| crystal | space group | functional | crystallographic density Dx [g/cm3] | cohesive energy of the solid [eV per atom] |
|---|---|---|---|---|
| Cu1 Ge2 H4 Mn2 O10 | No. 14 | DFT (r2SCAN) | 4.78 | 4.43 |
| I4 Mo3 N4 Te7 | No. 1 | r²SCAN+rVV10 | 4.94 | 3.52 |